Calculations on a shorted capacitor of tetragonal (P4mm) BaTiO3 (001) between SrO-ended SrRuO3(001) electrodes (17 cation planes thick, ending in TiO2, cubic perovskite SrRuO3 strained to fit the film, abrupt single-domain model, with Al in place of all the outermost cations at its top interface, polarized toward the top interface) with TASK on r2SCAN+rVV10 geometries (remark: not checked against measurements; sensitive to spin) yield an out-of-plane electric field E<sub>z</sub> inside the film (negative if antiparallel to P) of 0.3 MV/cm.